1T-Se₂Ti (space group P3̄m1) by PBE+D3(BJ) => c13 18.10 GPa, c33 60.18 GPa, c44 22.06 GPa, Voigt-Reuss-Hill Poisson ratio ν_VRH 0.216; vs observed: C33 39 GPa (trigonal, single crystal, inelastic neutron scattering), C44 14.3 GPa (trigonal, single crystal, inelastic neutron scattering)